Calculated properties

optB88-vdW predicts that Nb2PdS6 (space group C2/m) has a DOS near EF (about ±0.2 eV) of 0.165 states/eV per atom.
PBEsol+SOC gives the Fe2PrSi2 (101) surface (space group I4/mmm) (3.6 Å film) a DOS near EF (about ±0.2 eV) of 1.370 states/eV per atom, a largest single-site spin moment (m_max) of 0.713 μB and a maximum absolute local orbital moment of 0.179 μB.
r2SCAN+D3(BJ) predicts that Mo2S3Se3Ta (space group Cm) has a DOS near EF (about ±0.2 eV) of 0.320 states/eV per atom.
MS1 predicts that AgAuMgY (space group F-43m) has a DOS near EF (about ±0.2 eV) of 0.544 states/eV per atom and an average electron speed at the Fermi level of 6.703 10⁵ m/s.
optPBE-vdW gives AuBiNiSn (space group P3m1) a DOS near EF (about ±0.2 eV) of 0.477 states/eV per atom and an average electron speed at the Fermi level of 7.436 10⁵ m/s.
DFT-HSE06 gives the (110) surface of monoclinic V6C5 (space group C2/m) (12.5 Å film) a DOS near EF (about ±0.2 eV) of 0.367 states/eV per atom.
DFT-r2SCAN gives the Heusler AlPd2Sc (110) surface (11.1 Å film) a DOS near EF (about ±0.2 eV) of 0.568 states/eV per atom.
DFT-r2SCAN predicts that the 4H-Ag (11-20) surface (space group P6_3/mmc) (8.6 Å film) (remark: doubtful) has a DOS near EF (about ±0.2 eV) of 0.137 states/eV per atom.